At the r²SCAN+rVV10 level, monoclinic (P21/c) Hf0.75Zr0.25O2 with uncompensated vacancies on 1.56% of the O sites (stress-free, one quasi-random Hf24Zr8O63 cell) shows a mean Bader net atomic charge on hafnium of 2.72 e, a mean Bader net atomic charge on zirconium of 2.54 e and a mean Bader net atomic charge on oxygen of -1.36 e.
At the HSE06 ΔSCF on r²SCAN+rVV10 geometries level, an I atom (in I2Si; bonded to Si, and to Si of the surface; one of 2 alike) of reacted SiI4 (split into I2Si (on Si) and 2 × I (on Si)) on adsorbate-free Si(100) with buckled Si-Si dimers in a p(2×2) arrangement (θ = 0.85 nm⁻²) (remark: not checked against measurements; other products may be lower) shows an I 3d5/2 core-level shift (CLS) from the line of I bound to Si in gas-phase SiI4 of -1.44 eV.
At the r2SCAN meta-GGA level, an H atom (neighbours Ga at 1.62 Å (which has 2 O), Zn at 1.75 Å (4 O); nearest O at 2.21 and 2.47 Å) at an O vacancy holding one H (charge -1; as H on metal; the missing O was bonded to 1 In, 1 Ga and 1 Zn; nearest metals In at 1.5 Å, Ga at 1.6 Å, Ga at 2.6 Å, Ga at 3.5 Å and Ga at 3.6 Å) in amorphous-phase InGaZnO4 (remark: such values missed their lab check, which had only other elements; a learned potential made the glass; the structure isn't a minimum in HSE06; metals trap two of the electrons, and in HSE06 such forms are almost never as stable as charge +1) shows a ²H quadrupole coupling constant C_Q of 0.077 MHz and an electric-field-gradient (EFG) asymmetry η of 0.33.
According to rev-vdW-DF2//r²SCAN+rVV10, the etch step (*Ge)2GeCl2 + H(g) → (*Ge)GeHCl2 + *Ge• (H• breaking the Ge-Ge back bond; once the site has reacted with 1 Cl2) on Ge(100)-(2×1), with one Cl on each dimer atom (1.28 nm² cell) (remark: not checked against measurements; includes the strain of a crowded layer; its electronic state is in doubt) has an energy change from the separated reactants to the product of -2.07 eV and an energy change of reaction from isolated reactants to product, best site found of -2.07 eV.
At the PBEsol on r²SCAN+rVV10 geometries level, the W/o-Hf0.5Zr0.5O2/W stack in short circuit ((001)-oriented Pca2_1 film, (110)-oriented metal) (8 cation planes thick, ordered alloy, bcc W strained to fit the film, abrupt single-domain model, polarization counted from cubic fluorite, with Al in place of all the outermost cations and 1/2 O removed for each outermost cation at its top interface, at the top electrode) (remark: the same calculation in r2SCAN+rVV10 missed its lab check; includes any change in the interface's bonding) shows a change in electron Schottky barrier height on polarization reversal (P away from minus toward the electrode) of 0.86 eV.
At the HSE06 on r²SCAN geometries level, an O vacancy (charge +1; the missing O was bonded to 2 In and 2 Zn; nearest metals Zn at 2.0 Å, In at 2.3 Å, Zn at 2.5 Å, In at 2.9 Å and Zn at 3.3 Å) in indium zinc oxide (amorphous, 1 In per 5 Zn) (remark: not checked against measurements; a learned potential made the glass; it may ionize in a larger cell; this form is never the stable one in HSE06) shows an rms width of the whole ESR spectrum from In, Ga and H hyperfine coupling of 231.1 mT, a square root of the second central moment of the full EPR spectrum due to In, Ga and H hyperfine interactions without the nucleus contributing most of 28.5 mT and a normalized participation ratio of the spin density (~150-atom cell) of 0.086.
According to r2SCAN meta-GGA, a Ga atom (with a share of the trapped electrons; neighbours O at 1.85, 1.87 and 1.98 Å; nearest metal Ga at 2.60 Å; 1.66 Å from the defect) at an O vacancy (charge 0; the missing O was bonded to 2 Ga and 1 Zn; nearest metals Ga at 1.5 Å, Ga at 1.7 Å, Zn at 2.2 Å, Ga at 3.2 Å and Ga at 3.3 Å) in gallium zinc oxide (amorphous, 2 Ga per 1 Zn) (remark: not checked against measurements; a learned potential made the glass; with the core hole its sign may differ) has a ΔE_B(Ga 1s, initial state) with respect to the pristine-film Ga average of 0.15 eV and a Ga 1s BE shift (initial state only, same atom, defective minus pristine) of 0.14 eV.
At the ωB97M-V//ωB97X-D3(BJ) level, the gas-phase dissociative ionization e⁻ + SeH(NEtMe) → Se(NEtMe) + H⁺ + 2 e⁻ (remark: not checked against measurements) shows a thermochemical threshold at 0 K of 16.17 eV.
At the PBE0-D3(BJ)//ωB97X-D3(BJ) level, gaseous NHF (name: fluorohydridonitrogen) (remark: not checked against measurements; a ground state's spin is unsure) shows an adiabatic ionisation potential (AIP) of 11.73 eV.
According to LAK on r²SCAN geometries, a Ga atom (neighbours O at 1.80, 1.83 and 1.94 Å; H at 1.58 Å; nearest metal Zn at 2.93 Å; 1.58 Å from the defect) at an O vacancy holding two H (charge +2; as one H on metal and a hydroxyl; the missing O was bonded to 1 In, 1 Ga and 2 Zn; nearest metals Ga at 1.8 Å, Zn at 2.1 Å, In at 2.5 Å, Zn at 2.9 Å and Zn at 3.5 Å) in amorphous 4:2:3 indium-gallium-zinc oxide (remark: such values missed their lab check; a learned potential made the glass) has a ⁷¹Ga quadrupolar coupling constant C_Q of 24.7 MHz and an electric-field-gradient (EFG) asymmetry η of 0.33.
At the r2SCAN meta-GGA level, F at an interstitial site in amorphous In-Ga-Zn oxide (In:Ga:Zn = 2:1:2 at. ratio) (charge -1, as a fluoride ion, with F bonded to Zn at 2.03 Å, In at 2.26 Å, Zn at 2.48 Å) (remark: a learned potential made the glass) shows a highest harmonic LVM wavenumber of the defect in a rigid host of 317 cm-1 and a QTAIM charge of that F atom of -0.80 e.
According to r²SCAN+rVV10, polar orthorhombic (Pca21) ZrO2 with Y on 6.25% of the cation sites and Ta on 6.25% of the cation sites (stress-free, one quasi-random Zr28Y2Ta2O64 cell) (remark: not checked against measurements) has a unit-cell edge length a of 5.274 Å, a unit-cell parameter b of 5.069 Å and a lattice parameter c of 5.090 Å.
At the r²SCAN+rVV10 level, GaN, layered hexagonal, buckling suppressed by constraint, Lu dopant on 8.33% of cation sites (epitaxially strained to the (0001) plane of the wurtzite phase at -1% biaxial strain, single Ga44Lu4N48 SQS) (remark: not checked against measurements) shows a unit-cell edge length a of 3.189 Å and a lattice parameter c of 5.217 Å.
At the rev-vdW-DF2//r²SCAN+rVV10 level, the reaction O-H* + Mo(NMe2)4 → O-Mo(NMe2)3* + HNMe2 (Mo(NMe2)4 = tetrakis(dimethylamido)molybdenum) at a full inhibitor layer of (dimethylamino)trimethylsilane (bound by SiMe3(NMe2) + H* → SiC3H9* + C2H7N; 2.8 per nm²), less one molecule per cell, on non-crystalline SiO2 with 4.1 surface OH groups per square nanometer (simulation cell cross-section 1.45 nm²) (remark: not checked against measurements; one patch of a glass that a learned potential made; the slab has a lower form) shows a reaction energy from the separated reactants to the separated products of -0.07 eV.
At the ωB97M-V//ωB97X-D3(BJ) level, gaseous Y(EtCp)2 (name: bis(ethylcyclopentadienyl)yttrium) shows an Y 5s contribution to the hole orbital after ionisation without geometry relaxation of 50 %, an Y 4d contribution to the hole orbital after ionisation without geometry relaxation of 34 %, a C 2p contribution to the hole orbital after ionisation without geometry relaxation of 5 %, a fraction of the vertically ionized orbital outside the occupied free-atom shells of 11 % and an rms radius of the orbital vacated by ionization without geometry relaxation of 2.1 Å.
According to r2SCAN meta-GGA, Fe on In's site in bixbyite In2O3 [Ia-3] (in its lowest form at each charge) (remark: the supercell may bias an open shell's anisotropy; not checked against measurements) has a lowest (most negative or least positive) strain derivative of the formation energy among defect orientations, (001) biaxial tension, charge state +1, Fermi level at the valence band maximum of 77 meV/%, a maximum dE_f/dε over defect orientations for biaxial tensile strain in the (001) plane, q = +1, E_F at the VBM of 89 meV/%, a minimum ∂E_form/∂ε over orientations, uniaxial tension along [110] with lateral relaxation, charge state +1, Fermi level at E_v of -19 meV/% and a strain coefficient of the formation energy (tension positive) for uniaxial loading along [110] with free lateral relaxation, most positive over orientations, charge +1, Fermi level at E_V of 75 meV/%.